Computed values

r2SCAN predicts that La2YGaC in P4/mmm has a first-neighbor distance r(Y–C) of 2.45 angstrom, a first-neighbor distance r(La–C) of 2.60 angstrom and a first-neighbor distance r(La–Ga) of 3.57 angstrom.
r2SCAN predicts that triclinic EuMo6S8 has a first-neighbor distance r(Mo–S) of 2.39 angstrom and a first-neighbor distance r(Eu–S) of 2.81 angstrom.
r2SCAN gives KCuPdS5 in P21/m a shortest S–S distance of 2.04 angstrom, a first-neighbor distance r(Cu–S) of 2.24 angstrom, a first-neighbor distance r(Pd–S) of 2.36 angstrom and a first-neighbor distance r(K–S) of 3.29 angstrom.
r²SCAN+rVV10 gives Rb3GaP2 in Ibam a first-neighbor distance r(Ga–P) of 2.46 angstrom, a first-neighbor distance r(Rb–P) of 3.28 angstrom and a shortest Rb–Rb distance of 3.31 angstrom.
r2SCAN gives GeB2S4 in Cccm a first-neighbor distance r(B–S) of 1.92 angstrom and a first-neighbor distance r(Ge–S) of 2.88 angstrom.
r²SCAN+rVV10 gives Cs2MnNp2S6 in C2/m a first-neighbor distance r(Mn–S) of 2.65 angstrom, a first-neighbor distance r(Np–S) of 2.70 angstrom and a first-neighbor distance r(Cs–S) of 3.46 angstrom.
r2SCAN predicts that CrFe2Pt8 in C2/m has a first-neighbor distance r(Fe–Pt) of 2.64 angstrom and a first-neighbor distance r(Cr–Pt) of 2.71 angstrom.
r2SCAN predicts that CuAg5Ga4 in C2/m has a first-neighbor distance r(Cu–Ga) of 2.48 angstrom, a first-neighbor distance r(Ag–Ga) of 2.63 angstrom and a shortest Ga–Ga distance of 2.65 angstrom.
r²SCAN+rVV10 predicts that RbTl2ZrI8 in P-1 has a first-neighbor distance r(Zr–I) of 2.85 angstrom, a shortest I–I distance of 3.23 angstrom, a first-neighbor distance r(Tl–I) of 3.36 angstrom and a first-neighbor distance r(Rb–I) of 3.92 angstrom.
r2SCAN gives Lu2HgS4 in Fd-3m a first-neighbor distance r(Hg–S) of 2.57 angstrom and a first-neighbor distance r(Lu–S) of 2.68 angstrom.
r²SCAN+rVV10 predicts that C22H36CuN6O12 in P-1 has a first-neighbor distance r(H–O) of 0.98 angstrom, a first-neighbor distance r(N–H) of 1.06 angstrom, a first-neighbor distance r(H–C) of 1.09 angstrom, a first-neighbor distance r(C–O) of 1.23 angstrom, a first-neighbor distance r(N–C) of 1.33 angstrom and a first-neighbor distance r(N–Cu) of 1.97 angstrom.
r²SCAN+rVV10 gives Sr3(SH)4S in P-3m1 a first-neighbor distance r(H–S) of 1.34 angstrom and a first-neighbor distance r(Sr–S) of 2.96 angstrom.